tetragonal InSbSe2 (space group No. 123)
functional: GAM
calculated electronic band gap: 0.00 eV

PbPo (space group Fm-3m)
functional: HSE03
calculated electronic band gap: 0.52 eV

CaCu6Si2 (space group P4/mmm)
functional: HSE06
calculated electronic band gap: 0.00 eV

C3H6N2S (space group P21/c), at 0.5 GPa
functional: HSE06+D3(BJ)
calculated electronic band gap: 4.86 eV